Computed values

DFT-LDA run on ordered Mg₀.₅Zn₀.₅SiAs₂ (space group I-4), Ga(Si) center (site 1 of 2), 25% Ga doping finished: computed widest gap near the Fermi level = 0.904 eV, computed gap between filled and empty levels = 0.000 eV
HSE06@PBE run on HfSn2S5Se (space group P3m1), neutral S-on-Se antisite, 36-atom cell finished: computed widest gap near the Fermi level = 1.724 eV, computed gap between filled and empty levels = 1.724 eV
DFT-LDA run on ordered W₀.₅Mo₀.₅SeTe (space group P3m1), +2.25% biaxial strain in the (0001) plane finished: computed widest gap near the Fermi level = 0.638 eV, computed gap between filled and empty levels = 0.638 eV
HSE06@PBE run on ordered LiTa₀.₅Nb₀.₅O₃ (space group R3), Oᵢ⁰ center, simulation box of 40 atoms finished: computed widest gap near the Fermi level = 4.954 eV, computed gap between filled and empty levels = 4.954 eV
revPBE run on zincblende beryllium monosulfide (space group F-43m), V(S)⁰ center, simulation box of 54 atoms finished: computed widest gap near the Fermi level = 2.156 eV, computed gap between filled and empty levels = 2.156 eV; vs expt.: undoped BeS (F-43m): band gap 5.5 eV
PBEsol+D3 run on ordered Mg₀.₂₅Cd₀.₅Zn₀.₂₅O (space group P3m1), Sb(Mg) center, 1 in every 4 substituted finished: computed widest gap near the Fermi level = 0.365 eV, computed gap between filled and empty levels = 0.000 eV
PBE0@PBE run on indium gallium zinc oxide (InGaZnO₄) (space group R3m) finished: computed widest gap near the Fermi level = 3.617 eV, computed gap between filled and empty levels = 3.617 eV; vs expt.: InGaZnO4 (R-3m): band gap 3.5 eV (single crystal)
DFT (PBE) run on SnGe2Si3N8 (space group Pm) finished: computed widest gap near the Fermi level = 2.349 eV, computed gap between filled and empty levels = 2.349 eV
PBE0@PBE run on IrSbS (space group Pmn21) finished: computed widest gap near the Fermi level = 1.862 eV, computed gap between filled and empty levels = 1.862 eV
HSE06@PBE run on Zn5S2Te3 (space group Cm), neutral Zn-on-Te antisite (site 3 of 3), 30-atom cell finished: computed widest gap near the Fermi level = 1.078 eV, computed gap between filled and empty levels = 1.078 eV
PBE0@PBE run on Cd6S5Se (space group P3m1), neutral Se-on-S antisite (site 5 of 5), 36-atom cell finished: computed widest gap near the Fermi level = 2.381 eV, computed gap between filled and empty levels = 2.381 eV
DFT (PBEsol) run on TiSiC2 (space group R3m), P substituting for C (next to 3 Si and 1 Ti), 7.14% P (remark: doubtful: the moment doesn't fit the electron count, so bands are partly filled on this k-mesh) finished: computed widest gap near the Fermi level = 1.044 eV, computed gap between filled and empty levels = 0.000 eV
DFT-LDA run on ordered In₀.₅Al₀.₅P₀.₅As₀.₅ (space group R3m), Zn(In) center, biaxially strained by -1.5% in the ordered crystal's own (0001) plane, 1 out of 7 finished: computed widest gap near the Fermi level = 0.701 eV, computed gap between filled and empty levels = 0.000 eV
DFT (PBEsol) run on ordered Ge₀.₅Si₀.₅O₂ (space group P2₁/c), V(Ge)⁰ center, simulation box of 36 atoms (remark: doubtful: the moment doesn't fit the electron count, so bands are partly filled on this k-mesh) finished: computed widest gap near the Fermi level = 2.992 eV, computed gap between filled and empty levels = 0.000 eV
PBE0@PBE run on ordered Ga₀.₄Al₀.₆Sb (space group Imm2) finished: computed widest gap near the Fermi level = 2.056 eV, computed gap between filled and empty levels = 2.056 eV
DFT (r2SCAN) run on Ruddlesden–Popper Ba₃Zr₂O₇, V(O)⁰ center (site 3 of 3), simulation box of 24 atoms finished: computed widest gap near the Fermi level = 2.712 eV, computed gap between filled and empty levels = 0.000 eV